DFT-HSE06 predicts that potassium lutetium sulfide (R-3m, rhombohedral) has a formation energy of -2.04 eV per atom.

DFT-PBE predicts that Li5CuBeO11 (Cm, monoclinic) has a formation energy of -1.12 eV per atom.

Measurements on VF4 (hexagonal) find a formation enthalpy of -1403.3 kJ/mol, or -2.9088 eV/atom (298 K). r2SCAN+rVV10 gives vanadium tetrafluoride (Pmna, orthorhombic) a formation energy of -3.12 eV per atom.

DFT-r2SCAN gives sodium yttrium oxide (Na3YO3) (Pm-3m, cubic) a formation energy of -2.31 eV per atom.